Calculated properties

Formula & Symmetry & Method & Mean atomic volume [Å3/atom] \\
\hline
HfRhPdZn & I-4m2 & r2SCAN & 15.5 \\
rhombohedral K$_{3}$Au$_{3}$As$_{2}$ & R$\bar{3}$m & r²SCAN+rVV10 & 26.8 \\